Simulation summary

We ran r2SCAN+rVV10 on La-doped wurtzite Al0.75Sc0.25N with La on 12.5% of cation sites (unstressed, disorder represented by a single Al30Sc12La6N48 quasirandom cell) and found that its mean Bader charge of Al is 2.48 e, its mean Bader charge of La is 1.81 e, its mean Bader charge of Sc is 1.88 e and its mean Bader charge of N is -2.25 e.
We ran r2SCAN with HSE06 band edges + a hydrogenic model with r2SCAN's band mass on an interstitial H atom (H_i) in GaInO4Zn [#160] (remark: a lower state may be missing; the host's gap may be too narrow) and found that its transition level above valence band (+1/0) is 3.00 eV and its transition level below conduction band (+1/0) is 0.03 eV.